First-principles data

At the RPBE//rev-vdW-DF2 level, the reaction Ir(MeCp)(chd)* + O* → Ir(cyclo[CH2CHCHCHCHCH])(MeCp)* + OH* on Ir(100) (chd: 1,3-cyclohexadiene) (remark: this method puts whole depositions too far uphill; an adsorbate's ring lies on the surface, and has nearly left its metal; a bond is so stretched that an adsorbate may be little more than its pieces) shows a reaction energy relative to isolated adsorbed species, without coadsorbate interactions of -0.58 eV.
At the optB88-vdW//rev-vdW-DF2 level, chd* → cyclo[CH2CHCHCHCHCH]* + H* over ruthenium (0001) precovered with 5.9 chlorine atoms per nm² (1.02 nm² cell, chd: 1,3-cyclohexadiene) (remark: not checked against measurements) shows a reaction energy relative to isolated adsorbed species, without coadsorbate interactions of -0.32 eV.